DFT results

barium calcium hydride BaCaH4 (Pmn21, no. 31) / PBE+D3(BJ) / enthalpy of formation -0.6 eV per atom
scandium tantalum indium arsenide ScTaInAs (Pmmn, no. 59) / r2SCAN / enthalpy of formation -0.4 eV per atom
tantalum tungsten molybdenum sulfide Ta2W2MoS10, nanosheet / PBEsol / enthalpy of formation -1.0 eV per atom
TiLaNO2 (I212121, no. 24) / MACE-MPA-0 (machine-learned potential) / enthalpy of formation -2.8 eV per atom
BiSbTe3 (R3m, no. 160), 50% unlike-species pairs, R3m ordering / revPBE+D3(BJ) (remark: doubtful: it includes the strain energy of another functional's geometry) / enthalpy of formation -0.2 eV per atom
WTaAl6 (C2/m) / SCAN (remark: doubtful: it includes the strain energy of another functional's geometry) / enthalpy of formation -0.2 eV per atom
cadmium mercury telluride CdHgTe2 (R3m, no. 160) / LAK / enthalpy of formation -0.3 eV per atom
Al2PAs (P-4m2, no. 115) / rSCAN (remark: doubtful: it includes the strain energy of another functional's geometry) / enthalpy of formation -0.7 eV per atom
Pb2AsNbO6 (Pmm2) / PBEsol / enthalpy of formation -1.7 eV per atom
Sn3SiC4 (P-43m, no. 215) / LDA (remark: doubtful: it includes the strain energy of another functional's geometry) / enthalpy of formation 0.6 eV per atom
Sn4Ge5C (R3m) / PET-MAD-S 1.6 (machine-learned potential) / enthalpy of formation 0.4 eV per atom
SnGeSe4 (P-3m1, no. 164) / r2SCAN (remark: doubtful: it includes the strain energy of another functional's geometry) / enthalpy of formation -0.2 eV per atom
rubidium scandium ruthenium oxide RbScRu2O6 (I-42m, no. 121) / PBEsol / enthalpy of formation -1.6 eV per atom
D022 GaMn3 (I4/mmm, no. 139) / PBEsol / enthalpy of formation -0.1 eV per atom
CdSnSbBi (R3m, no. 160) / r2SCAN (remark: doubtful: it includes the strain energy of another functional's geometry) / enthalpy of formation 0.2 eV per atom
ZnCdAsBr (R3m, no. 160) / MACE-MPA-0 (machine-learned potential) / enthalpy of formation -0.3 eV per atom